First-principles data

We ran r²SCAN+rVV10 on one monolayer of Ge2STe in the SnS structure type, oriented with Ge,S above and Ge,Te below (lowest form kept from a search in a 2×2 cell, on the polar form's lattice, space group Cmm2) (remark: not checked against measurements; only roughly relaxed, and may have returned to the polar or another known form) and found that its magnitude of the electrostatic potential step across it is 0.01 V and its thickness between its outer atomic planes is 2.67 Å.